Relaxed structures from a DFT study of Zr at the coincidence interface of Ru(0001) with Ti-terminated TiN(111)

They can include metastable forms and reference structures, such as a clean host or a free molecule. Learned potentials proposed many of the starting structures, and made any amorphous part.

A periodic cell (N39Ru95Ti52Zr), relaxed in r2SCAN with the first 42 atoms held:
187
Lattice="10.8172 0 0 -5.4086 9.368 0 5.4086 -3.1227 22.3658" pbc="T T T"
N 11.245 -1.65 18.346
N 12.058 1.209 18.323
N 4.123 1.935 18.346
N 9.988 3.342 18.346
N 8.332 -2.351 18.398
N 14.12 -0.964 18.357
N 6.186 -0.238 18.398
N 9.146 0.509 18.357
N 7.038 2.648 18.37
N 2.091 4.081 18.357
N 4.997 4.837 18.37
N 7.913 5.509 18.37
N 0.021 6.216 18.398
Ti 4.906 -1.505 19.528
Ti 7.875 -0.608 19.528
Ti 10.822 0.037 19.503
Ti 2.873 0.724 19.503
Ti 5.772 1.468 19.542
Ti 11.661 2.865 19.503
Ti 6.649 4.332 19.535
Ti 9.567 5.004 19.542
Ti 1.758 5.74 19.528
Ti 4.608 6.523 19.542
Ti 12.869 -2.195 19.551
Ti 8.705 2.208 19.551
Ti 3.782 3.613 19.551
Ru 5.323 3.512 21.736
Ru 8.022 3.593 21.736
Ru 6.603 5.89 21.736
Ru 10.685 -1.152 21.754
Ru 13.416 -1.059 21.762
Ru 3.972 1.2 21.754
Ru 6.758 1.179 21.762
Ru 9.415 1.167 21.762
Ru 12.058 1.209 21.77
Ru 2.526 3.518 21.762
Ru 10.7 3.578 21.754
Ru 3.865 5.813 21.762
Ru 9.325 6.002 21.762
Ru 8.022 -1.197 21.864
Ru 5.342 -1.083 21.864
Ru 1.175 5.907 21.864
Ru 5.274 0.408 1.529
Ru 7.971 0.439 1.524
Ru 3.947 2.762 1.544
Ru 6.635 2.764 1.514
Ru 9.355 2.784 1.549
Ru -0.087 5.106 1.531
Ru 2.609 5.132 1.534
Ru 5.294 5.128 1.522
Ru 8.007 5.106 1.524
Ru -1.458 7.427 1.524
Ru 1.234 7.456 1.497
Ru 3.934 7.481 1.532
Ru 2.587 0.403 1.577
Ru 10.681 0.448 1.587
Ru 1.261 2.783 1.584
Ru 6.631 7.454 1.551
Ru 3.948 -0.371 3.649
Ru 6.633 -0.355 3.643
Ru 9.326 -0.339 3.636
Ru 5.295 1.978 3.643
Ru 7.987 1.994 3.638
Ru -1.467 4.343 3.647
Ru 3.936 4.334 3.629
Ru 6.652 4.329 3.625
Ru -2.817 6.661 3.626
Ru -0.111 6.673 3.641
Ru 2.576 6.677 3.627
Ru 1.22 -0.351 3.654
Ru -0.123 2.003 3.673
Ru 2.598 1.987 3.667
Ru 1.247 4.35 3.655
Ru 5.278 6.674 3.667
Ru 2.584 0.419 5.78
Ru 5.288 0.427 5.821
Ru 7.983 0.443 5.808
Ru 10.679 0.426 5.796
Ru 1.239 2.781 5.791
Ru 3.95 2.769 5.804
Ru 6.643 2.779 5.809
Ru 9.332 2.793 5.807
Ru -0.123 5.123 5.817
Ru 2.601 5.122 5.822
Ru 5.288 5.08 5.771
Ru 7.973 5.123 5.822
Ru -1.48 7.445 5.807
Ru 1.225 7.455 5.812
Ru 3.903 7.472 5.77
Ru 6.651 7.459 5.765
Ru 3.914 -0.365 7.911
Ru 6.642 -0.349 7.939
Ru 9.314 -0.299 7.925
Ru 12.031 -0.317 7.875
Ru 2.601 1.966 7.881
Ru 5.305 1.988 7.932
Ru 8 2.012 7.928
Ru 10.691 2.017 7.882
Ru 1.239 4.337 7.916
Ru 3.909 4.26 7.93
Ru 9.328 4.36 7.934
Ru -0.14 6.691 7.942
Ru 2.527 6.665 7.944
Ru 8.001 6.675 7.928
Ru 6.662 4.291 7.961
Zr 5.249 6.651 8.044
Ru 2.526 0.38 9.974
Ru 10.653 0.489 9.985
Ru 1.283 2.764 9.965
Ru 5.259 0.356 10.066
Ru 7.975 0.465 10.068
Ru 3.951 2.649 10.076
Ru 6.677 2.755 10.105
Ru 9.424 2.856 10.073
Ru -0.059 5.145 10.069
Ru 2.592 5.092 10.069
Ru 7.947 5.146 10.093
Ru -1.519 7.467 10.091
Ru 1.199 7.47 10.065
Ru 5.27 4.988 10.223
Ru 6.526 7.484 10.193
Ru 3.797 7.554 10.219
Ti 5.021 -1.434 12.333
Ti 7.902 -0.75 12.341
Ti 10.836 -0.097 12.33
Ti 2.993 0.797 12.311
Ti 5.845 1.485 12.288
Ti 8.696 2.14 12.295
Ti 0.73 2.922 12.307
Ti 3.739 3.657 12.307
Ti 6.651 4.328 12.326
Ti 9.523 5.049 12.285
Ti 1.651 5.801 12.328
Ti 4.62 6.448 12.291
Ti 7.53 7.207 12.305
N 10.38 1.647 13.442
N 2.463 2.443 13.44
N 9.571 -1.214 13.503
N 12.526 -0.465 13.45
N 4.595 0.254 13.483
N 7.469 0.944 13.494
N 5.39 3.148 13.474
N 8.31 3.825 13.472
N 0.395 4.581 13.477
N 3.319 5.319 13.496
N 6.275 6.012 13.492
N -1.636 6.725 13.5
N 1.249 7.453 13.515
Ti 12.064 1.21 14.641
Ti 11.243 -1.675 14.688
Ti 3.334 -0.953 14.673
Ti 6.227 -0.238 14.684
Ti 9.146 0.488 14.678
Ti 4.153 1.938 14.675
Ti 7.053 2.636 14.683
Ti 9.975 3.358 14.673
Ti 2.07 4.091 14.669
Ti 4.988 4.825 14.693
Ti 7.929 5.52 14.688
Ti 0.012 6.242 14.684
Ti 2.914 6.984 14.692
N 12.907 -2.159 15.918
N 4.991 -1.439 15.939
N 7.896 -0.712 15.94
N 10.817 0.008 15.905
N 2.907 0.731 15.903
N 5.809 1.451 15.927
N 8.723 2.163 15.916
N 11.642 2.888 15.902
N 3.736 3.62 15.915
N 6.654 4.33 15.923
N 9.571 5.04 15.927
N 1.664 5.773 15.939
N 4.581 6.499 15.931
Ti 6.651 -1.914 17.202
Ti 9.565 -1.189 17.171
Ti 12.487 -0.469 17.156
Ti 4.566 0.247 17.169
Ti 7.472 0.969 17.164
Ti 10.394 1.678 17.154
Ti 2.483 2.419 17.154
Ti 5.386 3.138 17.162
Ti 8.316 3.83 17.16
Ti 0.412 4.568 17.169
Ti 3.329 5.301 17.166
Ti 6.251 6.022 17.16
Ti 9.153 6.723 17.166

A periodic cell (N39Ru95Ti52Zr), relaxed in r2SCAN with the first 42 atoms held:
187
Lattice="10.8172 0 0 -5.4086 9.368 0 5.4086 -3.1227 22.3658" pbc="T T T"
N 11.245 -1.65 18.346
N 12.058 1.209 18.323
N 4.123 1.935 18.346
N 9.988 3.342 18.346
N 8.332 -2.351 18.398
N 14.12 -0.964 18.357
N 6.186 -0.238 18.398
N 9.146 0.509 18.357
N 7.038 2.648 18.37
N 2.091 4.081 18.357
N 4.997 4.837 18.37
N 7.913 5.509 18.37
N 0.021 6.216 18.398
Ti 4.906 -1.505 19.528
Ti 7.875 -0.608 19.528
Ti 10.822 0.037 19.503
Ti 2.873 0.724 19.503
Ti 5.772 1.468 19.542
Ti 11.661 2.865 19.503
Ti 6.649 4.332 19.535
Ti 9.567 5.004 19.542
Ti 1.758 5.74 19.528
Ti 4.608 6.523 19.542
Ti 12.869 -2.195 19.551
Ti 8.705 2.208 19.551
Ti 3.782 3.613 19.551
Ru 5.323 3.512 21.736
Ru 8.022 3.593 21.736
Ru 6.603 5.89 21.736
Ru 10.685 -1.152 21.754
Ru 13.416 -1.059 21.762
Ru 3.972 1.2 21.754
Ru 6.758 1.179 21.762
Ru 9.415 1.167 21.762
Ru 12.058 1.209 21.77
Ru 2.526 3.518 21.762
Ru 10.7 3.578 21.754
Ru 3.865 5.813 21.762
Ru 9.325 6.002 21.762
Ru 8.022 -1.197 21.864
Ru 5.342 -1.083 21.864
Ru 1.175 5.907 21.864
Ru 5.278 0.409 1.534
Ru 7.975 0.442 1.532
Ru 3.95 2.765 1.544
Ru 6.641 2.768 1.522
Ru -0.081 5.11 1.524
Ru 2.612 5.134 1.528
Ru 5.298 5.128 1.515
Ru 8.01 5.108 1.524
Ru -1.458 7.43 1.532
Ru 1.238 7.454 1.497
Ru 3.936 7.483 1.524
Ru 6.639 7.456 1.549
Ru 2.59 0.401 1.584
Ru 10.686 0.447 1.587
Ru 1.268 2.785 1.579
Ru 9.354 2.782 1.551
Ru 6.634 -0.358 3.626
Ru 9.341 -0.348 3.632
Ru 5.299 1.976 3.629
Ru 3.949 4.341 3.642
Ru 6.653 4.344 3.626
Ru -1.46 4.356 3.63
Ru -2.816 6.669 3.645
Ru -0.104 6.675 3.641
Ru 2.591 6.681 3.641
Ru 5.286 6.677 3.641
Ru 1.23 -0.357 3.673
Ru 3.954 -0.368 3.654
Ru -0.107 2 3.654
Ru 2.605 1.99 3.667
Ru 7.994 1.996 3.665
Ru 1.256 4.356 3.651
Ru 2.595 0.425 5.789
Ru 5.31 0.439 5.821
Ru 7.993 0.41 5.769
Ru 10.682 0.447 5.795
Ru 1.252 2.787 5.781
Ru 3.964 2.775 5.801
Ru 6.629 2.796 5.769
Ru 9.37 2.812 5.764
Ru -0.114 5.128 5.814
Ru 2.604 5.121 5.818
Ru 5.303 5.115 5.809
Ru 7.995 5.11 5.825
Ru -1.469 7.45 5.815
Ru 6.636 7.444 5.807
Ru 1.237 7.46 5.809
Ru 3.942 7.455 5.805
Ru 3.942 -0.352 7.911
Ru 6.631 -0.375 7.935
Ru 9.378 -0.382 7.911
Ru 12.033 -0.35 7.878
Ru 2.616 1.992 7.875
Ru 5.276 1.987 7.928
Ru 10.76 2.024 7.88
Ru 1.248 4.346 7.915
Ru 3.961 4.315 7.928
Ru 9.367 4.409 7.948
Ru -0.114 6.692 7.944
Ru 2.593 6.679 7.939
Ru 5.274 6.661 7.935
Ru 7.975 6.688 7.937
Zr 8.027 2.002 8.041
Ru 6.631 4.384 7.959
Ru 2.545 0.4 9.962
Ru 10.684 0.521 9.965
Ru 1.326 2.785 9.972
Ru 5.296 0.38 10.063
Ru 3.971 2.678 10.08
Ru 2.608 5.108 10.072
Ru 5.276 5.095 10.102
Ru -0.022 5.184 10.082
Ru 7.984 5.156 10.093
Ru -1.495 7.491 10.081
Ru 1.252 7.467 10.071
Ru 3.889 7.496 10.073
Ru 6.544 7.506 10.067
Ru 8.016 0.43 10.218
Ru 6.676 2.815 10.222
Ru 9.523 2.925 10.194
Ti 5.017 -1.441 12.331
Ti 7.885 -0.747 12.339
Ti 10.817 -0.096 12.303
Ti 2.983 0.787 12.307
Ti 5.843 1.475 12.312
Ti 8.682 2.137 12.301
Ti 0.721 2.914 12.32
Ti 3.728 3.657 12.297
Ti 6.648 4.319 12.315
Ti 9.519 5.051 12.301
Ti 1.636 5.792 12.338
Ti 4.594 6.452 12.289
Ti 7.523 7.192 12.291
N 12.515 -0.472 13.433
N 2.461 2.438 13.44
N 9.561 -1.218 13.487
N 4.586 0.25 13.483
N 7.459 0.942 13.522
N 10.372 1.642 13.451
N 5.383 3.149 13.477
N 8.299 3.827 13.483
N 0.389 4.574 13.484
N 3.309 5.316 13.495
N 6.257 6.014 13.471
N -1.645 6.726 13.493
N 1.24 7.448 13.523
Ti 12.059 1.202 14.64
Ti 11.238 -1.675 14.674
Ti 3.327 -0.957 14.666
Ti 6.216 -0.247 14.693
Ti 9.142 0.477 14.68
Ti 4.144 1.936 14.676
Ti 7.044 2.639 14.697
Ti 9.969 3.358 14.682
Ti 2.067 4.091 14.67
Ti 4.981 4.828 14.684
Ti 7.909 5.529 14.685
Ti -0.002 6.236 14.689
Ti 2.907 6.977 14.689
N 12.899 -2.159 15.915
N 4.982 -1.442 15.941
N 7.892 -0.715 15.943
N 10.814 0.004 15.902
N 2.903 0.729 15.902
N 5.803 1.449 15.929
N 8.719 2.16 15.919
N 11.639 2.884 15.902
N 3.733 3.62 15.915
N 6.647 4.331 15.923
N 9.562 5.038 15.928
N 1.659 5.772 15.94
N 4.578 6.5 15.927
Ti 6.65 -1.915 17.2
Ti 9.563 -1.19 17.17
Ti 12.484 -0.472 17.152
Ti 4.562 0.247 17.172
Ti 7.47 0.969 17.166
Ti 10.391 1.677 17.155
Ti 2.48 2.417 17.154
Ti 5.383 3.138 17.163
Ti 8.315 3.832 17.16
Ti 0.412 4.567 17.172
Ti 3.328 5.3 17.165
Ti 6.248 6.021 17.158
Ti 9.151 6.722 17.165

A periodic cell (N39Ru95Ti52Zr), relaxed in r2SCAN with the first 42 atoms held:
187
Lattice="10.8172 0 0 -5.4086 9.368 0 5.4086 -3.1227 22.3658" pbc="T T T"
N 11.245 -1.65 18.346
N 12.058 1.209 18.323
N 4.123 1.935 18.346
N 9.988 3.342 18.346
N 8.332 -2.351 18.398
N 14.12 -0.964 18.357
N 6.186 -0.238 18.398
N 9.146 0.509 18.357
N 7.038 2.648 18.37
N 2.091 4.081 18.357
N 4.997 4.837 18.37
N 7.913 5.509 18.37
N 0.021 6.216 18.398
Ti 4.906 -1.505 19.528
Ti 7.875 -0.608 19.528
Ti 10.822 0.037 19.503
Ti 2.873 0.724 19.503
Ti 5.772 1.468 19.542
Ti 11.661 2.865 19.503
Ti 6.649 4.332 19.535
Ti 9.567 5.004 19.542
Ti 1.758 5.74 19.528
Ti 4.608 6.523 19.542
Ti 12.869 -2.195 19.551
Ti 8.705 2.208 19.551
Ti 3.782 3.613 19.551
Ru 5.323 3.512 21.736
Ru 8.022 3.593 21.736
Ru 6.603 5.89 21.736
Ru 10.685 -1.152 21.754
Ru 13.416 -1.059 21.762
Ru 3.972 1.2 21.754
Ru 6.758 1.179 21.762
Ru 9.415 1.167 21.762
Ru 12.058 1.209 21.77
Ru 2.526 3.518 21.762
Ru 10.7 3.578 21.754
Ru 3.865 5.813 21.762
Ru 9.325 6.002 21.762
Ru 8.022 -1.197 21.864
Ru 5.342 -1.083 21.864
Ru 1.175 5.907 21.864
Ru 5.275 0.405 1.525
Ru 7.973 0.435 1.524
Ru 3.949 2.762 1.549
Ru 6.636 2.769 1.522
Ru 9.357 2.782 1.55
Ru -0.083 5.107 1.524
Ru 2.609 5.133 1.524
Ru 5.299 5.123 1.522
Ru 8.006 5.104 1.524
Ru -1.459 7.428 1.524
Ru 1.238 7.455 1.502
Ru 3.932 7.484 1.526
Ru 6.636 7.455 1.55
Ru 2.586 0.401 1.583
Ru 10.683 0.447 1.584
Ru 1.264 2.781 1.584
Ru 3.949 -0.373 3.648
Ru 6.641 -0.36 3.642
Ru 9.329 -0.349 3.647
Ru 5.291 1.977 3.629
Ru 8.001 1.991 3.625
Ru -1.456 4.337 3.63
Ru 1.25 4.349 3.647
Ru 3.941 4.329 3.626
Ru -2.822 6.676 3.627
Ru -0.106 6.674 3.642
Ru 2.585 6.682 3.642
Ru 5.284 6.682 3.63
Ru 1.228 -0.362 3.671
Ru -0.12 2.003 3.671
Ru 2.603 1.987 3.67
Ru 6.645 4.332 3.663
Ru 2.589 0.417 5.791
Ru 5.293 0.425 5.809
Ru 7.989 0.436 5.808
Ru 10.685 0.434 5.791
Ru 6.646 2.747 5.771
Ru 1.244 2.78 5.789
Ru 3.967 2.774 5.814
Ru 9.329 2.796 5.814
Ru -0.116 5.119 5.807
Ru 2.595 5.116 5.807
Ru 5.267 5.123 5.771
Ru 8.014 5.13 5.772
Ru -1.474 7.448 5.808
Ru 6.63 7.43 5.814
Ru 1.234 7.456 5.823
Ru 3.933 7.455 5.809
Ru 3.937 -0.365 7.915
Ru 12.023 -0.363 7.882
Ru 6.652 -0.34 7.943
Ru 9.331 -0.346 7.916
Ru 5.284 1.946 7.927
Ru 2.607 1.974 7.88
Ru 8.037 1.969 7.926
Ru 10.699 2.02 7.881
Ru 1.244 4.342 7.912
Ru 3.896 4.306 7.926
Ru 9.388 4.353 7.926
Ru -0.135 6.68 7.942
Ru 2.588 6.66 7.942
Ru 5.251 6.701 7.928
Ru 7.99 6.725 7.929
Zr 6.643 4.333 8.071
Ru 2.535 0.388 9.968
Ru 10.675 0.493 9.968
Ru 1.29 2.758 9.961
Ru 5.28 0.352 10.073
Ru 8.012 0.435 10.083
Ru 3.964 2.678 10.067
Ru 9.412 2.85 10.069
Ru -0.049 5.149 10.072
Ru 2.575 5.089 10.083
Ru -1.489 7.476 10.085
Ru 1.232 7.458 10.061
Ru 3.87 7.5 10.075
Ru 6.541 7.476 10.07
Ru 6.666 2.709 10.226
Ru 5.218 5.12 10.225
Ru 8.036 5.173 10.226
Ti 5.018 -1.428 12.335
Ti 7.894 -0.744 12.335
Ti 10.835 -0.095 12.307
Ti 2.989 0.793 12.307
Ti 5.852 1.497 12.296
Ti 8.702 2.139 12.312
Ti 0.733 2.922 12.307
Ti 3.734 3.652 12.315
Ti 6.654 4.333 12.295
Ti 9.508 5.054 12.297
Ti 1.639 5.795 12.334
Ti 4.601 6.443 12.296
Ti 7.525 7.202 12.314
N 12.521 -0.465 13.442
N 10.383 1.646 13.441
N 2.463 2.441 13.441
N 9.564 -1.213 13.485
N 4.591 0.256 13.486
N 7.468 0.945 13.498
N 5.387 3.151 13.487
N 8.306 3.824 13.487
N 0.395 4.58 13.484
N 3.312 5.318 13.497
N 6.263 6.017 13.487
N -1.641 6.729 13.498
N 1.244 7.454 13.514
Ti 12.061 1.208 14.636
Ti 11.234 -1.669 14.681
Ti 3.327 -0.955 14.674
Ti 6.227 -0.237 14.686
Ti 9.146 0.486 14.673
Ti 4.147 1.932 14.68
Ti 7.053 2.639 14.689
Ti 9.981 3.361 14.68
Ti 2.074 4.094 14.673
Ti 4.985 4.828 14.69
Ti 7.915 5.525 14.69
Ti 0.002 6.246 14.686
Ti 2.909 6.983 14.686
N 12.902 -2.157 15.918
N 4.987 -1.438 15.94
N 7.896 -0.712 15.939
N 10.816 0.007 15.904
N 2.905 0.731 15.904
N 5.808 1.45 15.928
N 8.724 2.162 15.917
N 11.641 2.887 15.903
N 3.736 3.62 15.917
N 6.651 4.331 15.924
N 9.567 5.041 15.928
N 1.661 5.774 15.939
N 4.578 6.501 15.929
Ti 6.65 -1.914 17.199
Ti 9.563 -1.19 17.169
Ti 12.487 -0.469 17.154
Ti 4.565 0.247 17.17
Ti 7.471 0.969 17.167
Ti 10.392 1.677 17.154
Ti 2.481 2.419 17.155
Ti 5.385 3.139 17.16
Ti 8.316 3.831 17.16
Ti 0.412 4.568 17.17
Ti 3.329 5.302 17.167
Ti 6.251 6.023 17.16
Ti 9.152 6.722 17.168

A periodic cell (N39Ru95Ti52Zr), relaxed in r2SCAN with the first 42 atoms held:
187
Lattice="10.8172 0 0 -5.4086 9.368 0 5.4086 -3.1227 22.3658" pbc="T T T"
N 11.245 -1.65 18.346
N 12.058 1.209 18.323
N 4.123 1.935 18.346
N 9.988 3.342 18.346
N 8.332 -2.351 18.398
N 14.12 -0.964 18.357
N 6.186 -0.238 18.398
N 9.146 0.509 18.357
N 7.038 2.648 18.37
N 2.091 4.081 18.357
N 4.997 4.837 18.37
N 7.913 5.509 18.37
N 0.021 6.216 18.398
Ti 4.906 -1.505 19.528
Ti 7.875 -0.608 19.528
Ti 10.822 0.037 19.503
Ti 2.873 0.724 19.503
Ti 5.772 1.468 19.542
Ti 11.661 2.865 19.503
Ti 6.649 4.332 19.535
Ti 9.567 5.004 19.542
Ti 1.758 5.74 19.528
Ti 4.608 6.523 19.542
Ti 12.869 -2.195 19.551
Ti 8.705 2.208 19.551
Ti 3.782 3.613 19.551
Ru 5.323 3.512 21.736
Ru 8.022 3.593 21.736
Ru 6.603 5.89 21.736
Ru 10.685 -1.152 21.754
Ru 13.416 -1.059 21.762
Ru 3.972 1.2 21.754
Ru 6.758 1.179 21.762
Ru 9.415 1.167 21.762
Ru 12.058 1.209 21.77
Ru 2.526 3.518 21.762
Ru 10.7 3.578 21.754
Ru 3.865 5.813 21.762
Ru 9.325 6.002 21.762
Ru 8.022 -1.197 21.864
Ru 5.342 -1.083 21.864
Ru 1.175 5.907 21.864
Ru 5.277 0.414 1.535
Ru 7.974 0.444 1.524
Ru 3.95 2.769 1.549
Ru 6.635 2.772 1.521
Ru 9.354 2.787 1.544
Ru -0.084 5.115 1.532
Ru 2.609 5.137 1.534
Ru 5.296 5.13 1.522
Ru 8.006 5.11 1.523
Ru -1.457 7.431 1.531
Ru 1.235 7.46 1.504
Ru 3.934 7.488 1.525
Ru 6.632 7.459 1.544
Ru 2.586 0.408 1.579
Ru 10.682 0.452 1.582
Ru 1.265 2.786 1.578
Ru 3.95 -0.353 3.637
Ru 6.637 -0.338 3.628
Ru 9.331 -0.337 3.648
Ru 5.299 1.99 3.646
Ru 7.991 2.004 3.639
Ru 3.946 4.347 3.644
Ru 6.646 4.342 3.643
Ru -1.472 4.352 3.631
Ru 1.258 4.359 3.638
Ru -2.828 6.669 3.63
Ru 2.593 6.686 3.629
Ru 5.281 6.685 3.642
Ru 1.224 -0.349 3.669
Ru -0.12 2.01 3.667
Ru 2.601 1.998 3.668
Ru -0.109 6.684 3.666
Ru 2.584 0.438 5.784
Ru 5.296 0.431 5.821
Ru 7.984 0.458 5.811
Ru 10.684 0.451 5.793
Ru 1.243 2.798 5.779
Ru 3.959 2.785 5.804
Ru 6.648 2.794 5.815
Ru 9.335 2.804 5.8
Ru -0.118 5.112 5.773
Ru 2.591 5.135 5.817
Ru 5.293 5.124 5.815
Ru 7.995 5.136 5.82
Ru -1.5 7.476 5.771
Ru 1.259 7.485 5.767
Ru 3.934 7.467 5.813
Ru 6.628 7.452 5.802
Ru 3.9 -0.294 7.907
Ru 9.333 -0.323 7.91
Ru 12.023 -0.343 7.876
Ru 2.596 2.002 7.873
Ru 5.31 2.003 7.93
Ru 8.016 2.029 7.935
Ru 10.698 2.047 7.876
Ru 1.271 4.329 7.912
Ru 3.947 4.327 7.929
Ru 9.313 4.343 7.926
Ru 2.627 6.677 7.946
Ru 5.269 6.681 7.934
Ru 7.918 6.698 7.943
Ru 6.668 -0.284 7.952
Ru 6.642 4.353 7.962
Zr -0.136 6.716 8.058
Ru 2.502 0.432 9.962
Ru 10.668 0.525 9.968
Ru 1.288 2.793 9.965
Ru 5.259 0.36 10.058
Ru 8.014 0.476 10.082
Ru 3.963 2.686 10.066
Ru 6.678 2.793 10.098
Ru 9.43 2.882 10.081
Ru 2.592 5.13 10.081
Ru 5.269 5.083 10.1
Ru 7.978 5.177 10.086
Ru 3.886 7.539 10.067
Ru 6.521 7.518 10.081
Ru -0.027 5.111 10.23
Ru -1.626 7.541 10.226
Ru 1.306 7.529 10.199
Ti 5.036 -1.468 12.335
Ti 7.896 -0.762 12.344
Ti 10.838 -0.106 12.305
Ti 3.001 0.767 12.302
Ti 5.845 1.473 12.279
Ti 8.697 2.129 12.293
Ti 0.728 2.914 12.311
Ti 3.734 3.65 12.294
Ti 6.651 4.317 12.297
Ti 9.513 5.043 12.319
Ti 4.6 6.446 12.284
Ti 7.522 7.183 12.32
Ti 1.636 5.774 12.371
N 12.526 -0.478 13.442
N 10.38 1.635 13.44
N 2.468 2.428 13.431
N 9.569 -1.225 13.485
N 4.598 0.24 13.48
N 7.468 0.933 13.492
N 5.39 3.14 13.463
N 8.297 3.81 13.477
N 0.387 4.565 13.505
N 3.32 5.308 13.5
N 6.258 6 13.472
N -1.644 6.714 13.517
N 1.251 7.439 13.538
Ti 12.065 1.198 14.633
Ti 11.238 -1.682 14.678
Ti 3.334 -0.961 14.677
Ti 6.229 -0.243 14.69
Ti 9.148 0.475 14.668
Ti 4.152 1.934 14.673
Ti 7.05 2.626 14.678
Ti 9.973 3.347 14.68
Ti 2.075 4.08 14.675
Ti 4.985 4.822 14.678
Ti 7.905 5.507 14.694
Ti 0.003 6.232 14.708
Ti 2.918 6.973 14.695
N 12.903 -2.164 15.917
N 4.989 -1.442 15.945
N 7.898 -0.717 15.941
N 10.817 0.001 15.901
N 2.907 0.727 15.9
N 5.807 1.446 15.925
N 8.72 2.153 15.915
N 11.641 2.88 15.903
N 3.738 3.613 15.915
N 6.649 4.321 15.923
N 9.563 5.032 15.933
N 1.665 5.766 15.945
N 4.584 6.493 15.929
Ti 6.65 -1.916 17.203
Ti 9.565 -1.191 17.17
Ti 12.486 -0.472 17.152
Ti 4.565 0.244 17.169
Ti 7.471 0.967 17.165
Ti 10.393 1.674 17.153
Ti 2.482 2.414 17.154
Ti 5.387 3.136 17.157
Ti 8.316 3.828 17.16
Ti 0.413 4.564 17.174
Ti 3.329 5.297 17.165
Ti 6.25 6.021 17.161
Ti 9.151 6.72 17.168
